Calculated properties

We ran r²SCAN+rVV10 on a 4-atom Ti cluster on monolayer MoS2 (unreacted with the surface) (remark: this method missed its lab check; rests on an intact structure that is metastable against reacting with the surface) and found that its energy of the heaped or upright form less the flat-lying form is 0.29 eV. We ran CCSD(T)//ωB97X-D3(BJ) on the gas-phase dissociative electron attachment e⁻ + ZrI2 → ZrI⁻ + I (remark: not checked against measurements) and found that its thermodynamic threshold energy at 0 K is 2.55 eV.